Computed values

Mo5Si2 in C2 | r2SCAN meta-GGA | volume: 14.5 Å³/atom
NbOF in No. 148 | r2SCAN meta-GGA | volume: 12.9 Å³/atom